First-principles data

[DFT-PBEsol] monoclinic PtPd₃Ge₂Si₂ (Pm), +1% [100] uniaxial strain: density of states within about 0.2 eV of the Fermi energy = 0.259 states/eV per atom, strain energy = 0.448 meV per atom, longitudinal stress in uniaxial tension (+) or compression (−) = 0.919 GPa
[DFT-PBE] Pd4GeTi (P-6m2), on the lattice of Pd4GeSn: density of states within about 0.2 eV of the Fermi energy = 0.768 states/eV per atom
[LDA (VWN)] tetragonal SnInCu₆ (P4/mmm) (remark: doubtful): density of states within about 0.2 eV of the Fermi energy = 0.328 states/eV per atom
[PBE+D3] BaSrCd4Si4 (Cm) (remark: doubtful): density of states within about 0.2 eV of the Fermi energy = 0.303 states/eV per atom
[rVV10] Nb₂InScS₄Se₄, free-standing 2D crystal: density of states within about 0.2 eV of the Fermi energy = 0.187 states/eV per atom
[SCAN] tetragonal Pt₆FeMn (P4/mmm), (100) plane strained biaxially by +1.6%: density of states within about 0.2 eV of the Fermi energy = 0.602 states/eV per atom, DOS spin polarization near E_F = 9.93 %, highest spin moment of any atom = 4.076 μB
[DFT (LDA)] tetragonal Fe₂HfBaSi₂ (P4mm): density of states within about 0.2 eV of the Fermi energy = 0.707 states/eV per atom
[DFT-PBEsol] MnCoP (P-62m), +2.4% biaxial strain in the (0001) plane: density of states within about 0.2 eV of the Fermi energy = 0.544 states/eV per atom, DOS spin polarization near E_F = -54.75 %, highest spin moment of any atom = 2.819 μB
[SCAN] hexagonal Zn₂PH (P6̄m2), at a pressure of 6 GPa (remark: doubtful: the average over energy may be far from the value at the Fermi level itself, and can even change the other way): density of states within about 0.2 eV of the Fermi energy = 0.040 states/eV per atom
[WC] cubic GaCr₃ (Pm3̄n): density of states within about 0.2 eV of the Fermi energy = 0.662 states/eV per atom
[DFT-PBE] tetragonal Fe₂LaSi₂ (I4/mmm): density of states within about 0.2 eV of the Fermi energy = 0.688 states/eV per atom, isotropically averaged Drude plasma energy = 3.377 eV, ω_p (basal plane) = 2.674 eV, bare c-axis plasma frequency ω_p,c = 4.461 eV, ρ × λ (directional average) = 15.46 10⁻¹⁶ Ω m², in-plane ρ_0 × λ (⊥ c) = 23.95 10⁻¹⁶ Ω m²
[DFT-PBE] Hf3N2 (R3m), +1.6% biaxial strain in the (10-10) plane: density of states within about 0.2 eV of the Fermi energy = 0.548 states/eV per atom, strain energy = 8.125 meV per atom, avg. in-plane stress (+ = tension) = 6.021 GPa